Calculated properties

| Compound | Symmetry | Method | Lowest optical phonon frequency at Γ (imaginary shown as negative) [cm-1] |
|---|---|---|---|
| ordered HgS$_{0.5}$Se$_{0.5}$ | P6$_{3}$mc | Stillinger-Weber (force field) | 32.80 |